{"formula": "OH-terminated amorphous SiO2 (4.1 OH nm⁻²)", "case": "band of the C-C stretch of CH bonded to two C and Hf (the higher in wavenumber of 2 such; 2 modes per cell) at the reacting site before the step O-H* + O-Hf(C5H5)(NMe2)2* → (O)2Hf(C5H5)(NMe2)* + HNMe2 (earlier: HfCp(NMe2)3 binds at O-H and loses NMe2 as HNMe2), A_cell = 1.5 nm²", "xc": "r²SCAN+rVV10", "remark": "not checked against measurements; one small patch, and a learned potential made the glass", "infrared intensity (per cell, field normal to the surface) [km/mol]": 0.0}
{"formula": "Si(001)-2×1 surface without adsorbates", "case": "band of the bend of CH bonded to three Si (2 modes per cell) at the reacting site after the step PH3(g) → PH2* + H* (at the two atoms of one dimer (bare Si and bare C)), A_cell = 2.4 nm²", "xc": "r²SCAN+rVV10", "remark": "not checked against measurements; this method's intensities are noisy on Si and Ge, and weak ones by twofold or more; the product may have lower forms", "infrared intensity (per cell, field normal to the surface) [km/mol]": 1.8}